According to PBE0-D3(BJ)/SMD//B3LYP-D4 with 12 explicit outer waters, the aqueous half-reaction [Cu(CH2N5)(H2O)5]⁺ + e⁻ ⇌ [Cu(CH2N5)(H2O)] + 4 H2O (ligand, in any protonation state: 5-aminotetrazolate) (remark: the method's mean absolute error on like measurements is 0.19 V; a structure keeps a stray imaginary mode) has an E° vs SHE of 0.50 V.
At the ωB97M-V/C-PCM//B3LYP-D4 with no outer waters and a literature proton hydration energy level, the aqueous half-reaction [Ce(C4H4O6)(H2O)6]²⁺ + e⁻ ⇌ [Ce(C4H4O6)(H2O)6]⁺ (ligand, in any protonation state: L-tartrate) (remark: the same calculation in ωB97M-V/SMD missed its lab check) shows an E° vs SHE of 2.34 V.
At the PBE0-D3(BJ)/SMD//B3LYP-D4 with 12 explicit outer waters level, the aqueous half-reaction [Pt(OH)5(H2O)]⁻ + 2 H⁺ + 2 e⁻ ⇌ [Pt(OH)3(H2O)]⁻ + 2 H2O (remark: the method's mean absolute error on like measurements is 0.19 V) shows an E° vs SHE of 0.84 V.
At the r2SCAN-D4/SMD//B3LYP-D4 with 12 explicit outer waters level, the aqueous half-reaction [WO(OH)(H2O)4]²⁺ + e⁻ ⇌ [W(OH)3(H2O)3]⁺ (remark: the method's mean absolute error on like measurements is 0.30 V) shows an E° vs SHE of -0.94 V.
At the r2SCAN-D4/SMD//B3LYP-D4 with no outer waters level, the aqueous half-reaction [MoCl(OH)4(H2O)]⁻ + H⁺ + e⁻ ⇌ [MoCl(OH)3(H2O)2]⁻ (remark: the same calculation in ωB97M-V/SMD missed its lab check; the method's mean absolute error on like measurements is 0.26 V; a structure keeps a stray imaginary mode) shows an E° vs SHE of -0.82 V.
At the r2SCAN-D4/SMD//B3LYP-D4 with 12 explicit outer waters level, the aqueous half-reaction [Pd(OH)6]²⁻ + 2 H⁺ + 2 e⁻ ⇌ [Pd(OH)4]²⁻ + 2 H2O (remark: the method's mean absolute error on like measurements is 0.30 V) shows an E° vs SHE of 0.88 V.
At the ωB97M-V/C-PCM//B3LYP-D4 with no outer waters and a literature proton hydration energy level, the aqueous half-reaction [Cu(SO3)(H2O)3] + e⁻ ⇌ [Cu(SO3)(H2O)]⁻ + 2 H2O (ligand, in any protonation state: sulfite) (remark: the same calculation in ωB97M-V/SMD missed its lab check) shows an E° vs SHE of 0.21 V.
According to ωB97M-V/SMD//B3LYP-D4 with no outer waters and a literature proton hydration energy, the aqueous half-reaction [MoCl4(H2O)2] + e⁻ ⇌ [MoCl4(H2O)2]⁻ (remark: this method missed its lab check; the method's mean absolute error on like measurements is 0.49 V) has an E° vs SHE of 1.02 V.
According to ωB97M-V/SMD//B3LYP-D4 with no outer waters and a literature proton hydration energy, the aqueous half-reaction [RuF4(H2O)2] + e⁻ ⇌ [RuF4(H2O)2]⁻ (remark: this method missed its lab check; the method's mean absolute error on like measurements is 0.49 V) has an E° vs SHE of 0.95 V.
According to PBE0-D3(BJ)/SMD//B3LYP-D4 with 12 explicit outer waters, the aqueous half-reaction [Cr(OH)(H2O)5]²⁺ + e⁻ ⇌ [Cr(OH)(H2O)4]⁺ + H2O (remark: the method's mean absolute error on like measurements is 0.19 V) has an E° vs SHE of -0.48 V.
At the ωB97M-V/C-PCM//B3LYP-D4 with no outer waters and a literature proton hydration energy level, the aqueous half-reaction [Ce(C2H4O2)(OH)(H2O)7]³⁺ + e⁻ ⇌ [Ce(C2H3O2)(H2O)7]²⁺ + H2O (ligand, in any protonation state: acetate) (remark: the same calculation in ωB97M-V/SMD missed its lab check) shows an E° vs SHE of 2.74 V.
According to ωB97M-V/SMD//B3LYP-D4 with no outer waters and a literature proton hydration energy, the aqueous half-reaction [Ti(H2O)7]⁴⁺ + e⁻ ⇌ [Ti(H2O)6]³⁺ + H2O (remark: this method missed its lab check; the method's mean absolute error on like measurements is 0.49 V) has an E° vs SHE of 2.55 V.
At the ωB97M-V/C-PCM//B3LYP-D4 with no outer waters and a literature proton hydration energy level, the aqueous half-reaction [Fe(CH3N5)(OH)(H2O)4]²⁺ + e⁻ ⇌ [Fe(CH2N5)(H2O)5]⁺ (ligand, in any protonation state: 5-aminotetrazolate) (remark: the same calculation in ωB97M-V/SMD missed its lab check) shows an E° vs SHE of 1.35 V.
According to r2SCAN-D4/SMD//B3LYP-D4 with no outer waters and a literature proton hydration energy, the aqueous half-reaction [Ru(HO2)(H2O)5]³⁺ + e⁻ ⇌ [Ru(HO2)(H2O)5]²⁺ (ligand, in any protonation state: peroxide) (remark: the same calculation in ωB97M-V/SMD missed its lab check; the method's mean absolute error on like measurements is 0.26 V; a structure keeps a stray imaginary mode; a ligand is largely a radical, so the oxidation state is only formal) has an E° vs SHE of 1.63 V.
According to DLPNO-CCSD(T)/CBS//B3LYP-D4 plus ωB97M-V/SMD solvation with no outer waters and a literature proton hydration energy, the aqueous half-reaction [SnCl2(H2O)4]²⁺ + 2 e⁻ ⇌ [SnCl2(H2O)2] + 2 H2O (remark: the same calculation in ωB97M-V/SMD missed its lab check; the method's mean absolute error on like measurements is 0.29 V) has an E° vs SHE of 0.84 V.
At the PBE0-D3(BJ)/SMD//B3LYP-D4 with 12 explicit outer waters level, the reduction half-reaction [VOF₂(H₂O)₃]⁺ + e⁻ → [VOF₂(H₂O)₃] in water (remark: the method's mean absolute error on like measurements is 0.19 V) shows an E° vs SHE of 1.23 V.
According to PBE0-D3(BJ)/SMD//B3LYP-D4 with no outer waters and a literature proton hydration energy, the aqueous half-reaction [Co(H2O)6]³⁺ + e⁻ ⇌ [Co(H2O)6]²⁺ (remark: the same calculation in ωB97M-V/SMD missed its lab check; the method's mean absolute error on like measurements is 0.38 V) has an E° vs SHE of 2.93 V.
According to PBE0-D3(BJ)/SMD//B3LYP-D4 with 12 explicit outer waters, the aqueous half-reaction [MoOF4(H2O)]⁻ + H⁺ + e⁻ ⇌ [MoF4(OH)(H2O)]⁻ (remark: the method's mean absolute error on like measurements is 0.19 V) has an E° vs SHE of -0.24 V.
According to PBE0-D3(BJ)/SMD//B3LYP-D4 with 12 explicit outer waters, the aqueous half-reaction [MnF(H2O)5]²⁺ + e⁻ ⇌ [MnF(H2O)5]⁺ (remark: the method's mean absolute error on like measurements is 0.19 V) has an E° vs SHE of 1.31 V.
At the PBE0-D3(BJ)/SMD//B3LYP-D4 with no outer waters level, the aqueous half-reaction [Pt(OH)2(H2O)4]²⁺ + 2 H⁺ + 2 e⁻ ⇌ [Pt(H2O)4]²⁺ + 2 H2O (remark: the same calculation in ωB97M-V/SMD missed its lab check; the method's mean absolute error on like measurements is 0.38 V) shows an E° vs SHE of 1.19 V.
According to r2SCAN-D4/SMD//B3LYP-D4 with 12 explicit outer waters, the coupled transfer of 2 e⁻ and 2 H⁺ to the [Ge(OH)₅]⁻ anion in water to form [Ge(OH)₃]⁻ plus 2 H₂O (remark: the method's mean absolute error on like measurements is 0.30 V) has an E° vs SHE of -0.34 V.
According to ωB97M-V/SMD//B3LYP-D4 with no outer waters and a literature proton hydration energy, the aqueous half-reaction [Ce(OH)3(H2O)4]⁺ + e⁻ ⇌ [Ce(OH)3(H2O)3] + H2O (remark: this method missed its lab check; the method's mean absolute error on like measurements is 0.49 V) has an E° vs SHE of 0.63 V.
According to ωB97M-V/C-PCM//B3LYP-D4 with no outer waters and a literature proton hydration energy, the aqueous half-reaction [SeO2(OH)2] + 2 e⁻ ⇌ [SeO3]²⁻ + H2O (remark: the same calculation in ωB97M-V/SMD missed its lab check) has an E° vs SHE of 0.53 V.
At the PBE0-D3(BJ)/SMD//B3LYP-D4 with no outer waters and a literature proton hydration energy level, the aqueous half-reaction [MoO2Cl2(H2O)2] + e⁻ ⇌ [MoOCl2(OH)2(H2O)]⁻ (remark: the same calculation in ωB97M-V/SMD missed its lab check; the method's mean absolute error on like measurements is 0.38 V) shows an E° vs SHE of 0.32 V.